Simulation summary

gas-phase dissociation AlMe3(C2H4) → AlMe3 + C2H4
functional: B2GP-PLYP-D3(BJ)//ωB97X-D3(BJ)
remark: not checked against measurements
bond dissociation energy at 0 K: 0.28 eV

Zr–O hydrolysis (cluster: ZrF3-OZr(OH)3, model for: ZrO2, reagent and solvent: water), 3 further explicit waters, in pure water, hydrolysis
functional: ωB97M-V/SMD//B3LYP-D4
remark: this method missed its lab check; the metal has fewer neighbors than in many solids, so may react far more easily than its film; the metal may hold too few waters; ωB97M-V's barriers on metals are below measured ones; forms with a further bridge, which can be much lower, were left out
gas-phase electronic part of the Gibbs energy barrier at 25 °C: 59.9 kJ/mol
continuum solvation part of the Gibbs energy barrier at 25 °C: -20.1 kJ/mol
zero-point part of the Gibbs energy barrier at 25 °C: 0.8 kJ/mol
thermal enthalpy part of the Gibbs energy barrier at 25 °C: -2.4 kJ/mol
entropic (-TΔS) part of the Gibbs energy barrier at 25 °C: 6.4 kJ/mol

AlMe3 adsorbed on Ge(100)-(2×1), with one OH and one H on each dimer, and every OH on the same side of the row, coverage 0.78 per nm², intact
functional: r2SCAN+rVV10
remark: not checked against measurements; counts from the monomer, though the vapour can be largely dimers; at best metastable, as a reacted form is lower in r2SCAN+rVV10
adsorption energy (negative if bound): -1.53 eV

CaGe2Ni2 in I4/mmm, no. 139
functional: DFT (r2SCAN)
lattice constant a: 4.0483 Å
lattice constant c: 9.9808 Å

rutile TiO2 with 1 Ti replaced by Zr in a supercell of 8 formula units, (110) film clamped to the lattice of RuO2, space group P1, the ideal rutile cell's axes a ≤ b, single domain at 0 K and fixed strain
functional: r2SCAN+rVV10 with PBEsol's Born charges and ε∞
remark: this method missed its lab check; a very soft mode makes the permittivity uncertain normal to the film; functionals give different space groups; for one orientation of the dopants; the cell is polar, so this may be a frozen ferroelectric's response; undoped rutile TiO2 comes out much too soft
lowest principal static permittivity: 214
middle principal static permittivity: 260
highest principal static permittivity: 1410

low-density amorphous InGaZnO4 (5.53 g/cm³), O atom (bonded to 2 In and 1 Zn at 2.03 to 2.07 Å), defect-free, quenched sample 4
functional: r2SCAN with semicore states
remark: such values missed their lab check; a learned potential made the glass
quadrupole coupling C_Q of ¹⁷O: 4.94 MHz

the aqueous conversion of [Ba(NH3)(OH)(H2O)6]⁺ (distorted square antiprismatic, singlet) to [Ba(NH3)(OH)(H2O)5]⁺ (capped octahedral, singlet), balanced by liquid water
functional: r2SCAN-D4/SMD//B3LYP-D4 with no outer waters
remark: not checked against measurements
standard Gibbs energy change at 25 °C: 17.1 kJ/mol

the reaction cyclo[CH(SiI3)CHCHCHCH]* → (Cp)* + SiI3* on Si-terminated C49-TiSi2(021) (axes a < c < b)
functional: RPBE//rev-vdW-DF2
energy of the transition state relative to the gas-phase reactant: 1.34 eV

Si, Ni_{Si} defect, charge -2, spin 1, about C3v symmetry, nucleus: Ni with 4 Si at 2.25 to 2.26 Å, part of the defect and with the most spin
functional: DD-PBE0 on HSE06 geometries
remark: not checked against measurements
quadrupole coupling eQVzz/h of ⁶¹Ni: -34.1 MHz

an O vacancy near the interface of HfO2/SiO2 on Si(001), 0.8 Å into the amorphous SiO2 from interface 3, the second interface of SiO2 with HfO2, total charge +1, reaction: H in the O vacancy → the vacancy + H on a nearby anion
functional: HISS
remark: one path at one site in one model; not checked against measurements
forward barrier: 2.15 eV

the aqueous cleavage of the Si-N bond of Si(NHSiH3)2F-NHSiH3 (a cluster model of silicon nitride) by HF2⁻, 3 further explicit waters, etchant at 1 mol/L, associative path
functional: ωB97M-V/C-PCM//B3LYP-D4
remark: this method missed its lab check
Gibbs energy of the product complex relative to the separated reactants (25 °C): -38.2 kJ/mol

Al(C2H5)3Cl on Al-terminated θ-CuAl2(001)
functional: optB88-vdW//rev-vdW-DF2
remark: the same calculation in rev-vdW-DF2 missed its lab check
formation energy (against Al(s), CH4(g), HCl(g) and H2(g)): 1.21 eV

one adsorbed ruthenium atom at a step with a triangular microfacet (B type) on the (111) surface of platinum
functional: DFT-PBEsol
energy at the step's foot relative to the terrace: -1.071 eV

bcc Ta, Mo_{Ta}-V_{Ta} pair, in the lowest form on its migration path
functional: RPBE
remark: the same calculation in PBEsol missed its lab check
relaxation volume: -11.1 Å³

Cu(100) (clean surface), ordered monolayer of the alkyne C20H38 (R-C≡CH → RCC* + ½ H2, R = octadecyl)
functional: BEEF-vdW on rev-vdW-DF2 geometries
remark: this kind of calculation missed its lab check
packing density with the lowest energy per molecule (out of 3.94, 4.51 and 5.26): 3.94 molecules/nm²

SiO2(101) (α-cristobalite, single SiOH: 4.9 nm⁻²), surface O atom (bonded to Si, and to Hf of the adsorbate; 0.3 Å below the adsorbate-free surface's top heavy atom) beside the adsorbed product of the step O-Hf(C5H5)(NMe2)2* + NH3 → O-Hf(NH2)(NMe2)2* + CpH (earlier: HfCp(NMe2)3 binds at O-H and loses NMe2 as HNMe2), coverage 0.61 per nm²
functional: r2SCAN on r2SCAN+rVV10 geometries
remark: the product may have lower forms
Bader charge of O (ground state): -1.49 e
Bader charge of O (with the core hole, counting its charge): -0.84 e

polar orthorhombic ZrO2 containing Si on 12.5% of the cation sites in a planar arrangement, adjacent cation planes normal to the a axis being filled in turn, stress-free, Zr28Si4O64 cell
functional: hybrid DFT (HSE06)
remark: not checked against measurements
calculated band gap (counting any defect levels): 5.17 eV

dissociative electron attachment to gas-phase Ir(PF3)4 forming PF3⁻ and Ir(PF3)3
functional: PBE0-D3(BJ)//ωB97X-D3(BJ)
remark: not checked against measurements
thermochemical threshold energy at 0 K: 2.09 eV

amorphous gallium-zinc oxide (1:1 Ga:Zn), O atom (neighbours Ga at 1.87 Å (which has 4 O), Ga at 1.88 Å (4 O), Zn at 2.00 Å (3 O); 3.35 Å from the defect) at an O vacancy holding one H (charge 0; as H on metal; the missing O was bonded to 2 Ga and 1 Zn; nearest metals Ga at 1.8 Å, Zn at 2.0 Å, Ga at 2.9 Å, Zn at 3.0 Å and Zn at 3.1 Å)
functional: DFT (r2SCAN)
remark: not checked against measurements; a learned potential made the glass; this form is never the stable one in HSE06
isotropic ¹⁷O hyperfine coupling: -63.4 MHz
principal ¹⁷O hyperfine value (smallest in size): -53.4 MHz
principal ¹⁷O hyperfine value (middle in size): -53.6 MHz
principal ¹⁷O hyperfine value (largest in size): -83.2 MHz

adsorbate-free Mo (110) facet, C atom (in C10H24MoN3; bonded to 3 H and C; one of 6 alike) of reacted Mo(NtBu)2(NMe2)2 (split into C10H24MoN3 (on Mo) and C2H6N (on Mo)), coverage 0.65 per nm²
functional: RPBE ΔSCF on r2SCAN+rVV10 geometries
remark: not checked against measurements; other products may be lower
core-level C 1s binding-energy shift (relative to C bonded to 3 H and C in gaseous Mo(NtBu)2(NMe2)2, after adding the adsorbate-free surface's work function): -0.59 eV

amorphous In-Ga-Zn oxide (In:Ga:Zn = 1:2:1), O vacancy (charge +1; the missing O was bonded to 1 In, 2 Ga and 1 Zn; nearest metals Ga at 1.9 Å, Zn at 2.0 Å, In at 2.3 Å, Ga at 2.5 Å and Ga at 3.1 Å)
functional: DFT (r2SCAN)
remark: not checked against measurements; a learned potential made the glass; this form is never the stable one in HSE06
standard deviation of the whole ESR pattern from In, Ga and H hyperfine splittings: 59.4 mT
standard deviation of the whole ESR pattern from In, Ga and H hyperfine splittings (without the nucleus that adds most): 34.1 mT
participation ratio of the spin (as a share of a cell of about 170 atoms): 0.067

amorphous In-Ga-Zn oxide (In:Ga:Zn = 5:1:6), O atom (bonded to 2 In and 2 Zn; to 3 In and 1 Zn without the defect; 2.85 Å from the defect) at interstitial H (charge -1; as a hydroxyl; nearest metals In at 2.5 Å, In at 2.6 Å, Zn at 2.6 Å, Zn at 2.7 Å and In at 2.9 Å)
functional: LAK on r2SCAN geometries
remark: such values missed their lab check; a learned potential made the glass; it may ionize in a larger cell; metals trap two of the electrons, and in HSE06 such forms are almost never as stable as charge +1; includes a lasting rearrangement of the glass
quadrupole coupling C_Q of ¹⁷O: -2.85 MHz

OZn, F_{O}-N_{O} pair, charge 0, atom: F with 4 Zn at 2.11 to 2.32 Å, part of the defect
functional: HSE06 ΔSCF on r2SCAN geometries
remark: such values missed their lab check, which had only other elements
core-level F 1s binding-energy shift (relative to F on O's site at charge +1): -0.53 eV

hydroxylated hexagonal La2O3(0001) surface with 10.0 OH/nm², reaction OH* + EtSH → SEt* + H2O (surface group's replacement), 1.20 nm² cell
functional: rev-vdW-DF2//r2SCAN+rVV10
remark: not checked against measurements; the product isn't quite the equation's
reaction energy (from the separated reactants to the separated products): -0.15 eV
reaction energy (from the separated reactants to the adsorbed products, before desorption): -0.71 eV
desorption energy of the gaseous product: 0.56 eV

surface reaction C4(star, ad) → CCC(ad) + C(ad) on the Si-terminated NbSi2(10-12) slab, star-C4: three bare carbon atoms around a fourth
functional: RPBE//rev-vdW-DF2
remark: not checked against measurements; the surface itself rearranges
reaction energy (each species adsorbed separately): 0.15 eV

P-doped amorphous SiO2 (PSG) with eight Si atoms for every P atom (simulation cell Si32P4O74), reaction Si-O + HCl → Si-Cl + H-O of one molecule with one Si-O bond, at one 1.62 Å bond picked as typical, with the attacked Si bonded to 4 O, and the leaving O to 2 Si at an angle of 141° to the bond
functional: r2SCAN+rVV10
remark: the glass is a bond-switching model; other bonds change too
zero-point correction to the reaction energy (from the free gas and the empty glass): 0.11 eV

the gas-phase dissociation InHEt2 → InHEt + C2H5
functional: r2SCAN-D4//ωB97X-D3(BJ)
remark: not checked against measurements
bond dissociation energy at 0 K: 2.16 eV

hydrogen-covered 4H-SiC(11-20), reaction H* + H* → H2(g) (recombinative desorption) at two bonded surface atoms (Si-H and C-H), 1.07 nm² cell
functional: transition-state theory on ωB97M-V//r2SCAN+rVV10
remark: r2SCAN+rVV10 missed its lab check on barriers
log10 of the rate constant of crossing the barrier in s⁻¹ (1100 °C): 0.5
log10 of the rate constant of crossing the barrier in s⁻¹ (1350 °C): 2.5
log10 of the rate constant of crossing the barrier in s⁻¹ (1600 °C): 4.0

AlH3(ads) on Ni(111)
functional: rev-vdW-DF2
remark: this method missed its lab check
adsorption energy (negative if bound): -2.49 eV
formation energy (against Al(s) and H2(g)): -1.11 eV

the second transition state in the aqueous oxidation of the Ge-Si bond of Ge(GeH3)(SiH3)(OH)-SiH3 (a cluster model of SiGe) by peracetic acid, 3 further explicit waters, etchant at 1 mol/L, multistep oxidation; at this point: H transfer
functional: ωB97M-V/SMD//B3LYP-D4
Ge-Si Wiberg bond order (bond to the leaving group): 0.88
intrinsic atomic orbital charge on the central Ge: 0.28 e
intrinsic atomic orbital charge on the leaving Si: 0.58 e

[Al(CH4N2O)(H2O)5]³⁺ in aqueous solution, octahedral, singlet, ligand bound by 1 carbonyl O; ligand, in any protonation state: urea
functional: ωB97M-V/SMD//B3LYP-D4 with 12 explicit outer waters
total intrinsic atomic orbital charge on the outer waters: 0.87 e

gas-phase reaction Ti(CH2SiMe3)Cl3 → TiCl3 + CH2SiMe3
functional: a collision-limit estimate on ωB97M-V//PBE0-D3(BJ)
remark: not checked against measurements; unsure, as CCSD(T) disagrees
log10 of an upper bound on the high-pressure rate constant in s⁻¹ (200 °C): -4.3
log10 of an upper bound on the high-pressure rate constant in s⁻¹ (300 °C): -0.1
log10 of an upper bound on the high-pressure rate constant in s⁻¹ (400 °C): 2.9